DFT results

With r2SCAN+U, we obtain for triclinic Mg₄CoV₃P₁₆O₄₈ in P1̄, #2 a ΔHf of -2.54 eV atom⁻¹.